Computed values

Q: What does DFT-PBEsol give for Ir1 Pt1 Sn4 (P4/mmm) ((001) in-plane biaxial strain of -0.8%)?
A: The cell volume per atom is 22 Å³/atom.